Computed values

With PBE, we obtain for the (0001) ferric oxide surface in R-3c, no. 167 (d_slab = 6.6 Å) a work function Φ of 3.9 eV. In the lab, Fe2O3 (α, R-3c) shows a work function of 4.5 eV (single crystal, (0001) face, ion-bombarded surface).
With r²SCAN+D3(BJ), we obtain for the (110) aluminum nitride surface in F-43m, no. 216 (d_slab = 10.9 Å) an electron affinity (EA) of 2.7 eV. Experimentally, AlN (phase not stated) has an electron affinity of 1.9 eV (clean surface, approximate).